Simulation summary

formula  case  functional  remark  result
Mn diffusion along the coincidence interface of Cu(111) with Ta-terminated WC-type TaN(0001)  matched at 4:3 surface cells, rotated by 30°, TaN strained by -0.6% and -0.6%  GGA-PBEsol  the same calculation in r2SCAN missed its lab check; an idealized interface  activation energy including any defect formation (along [-101]) 1.36 eV; activation energy including any defect formation (along [1-21]) 1.36 eV; activation energy in the easiest direction minus the bulk's -0.67 eV; activation energy in the easiest direction minus the bulk's, plus the segregation energy -0.84 eV
P diffusion in Cu (bulk)  -  GGA-PBEsol  the same calculation in r2SCAN missed its lab check  activation energy including any defect formation 1.64 eV